First-principles data

Compound	Space group	System	Theory	Density of states within about 0.2 eV of the Fermi level [states/eV per atom]	Mean Fermi velocity [10⁵ m/s]
Ru2 V1 Zn1	P4/mmm	at 16 GPa	r2SCAN+SOC	0.589	3.848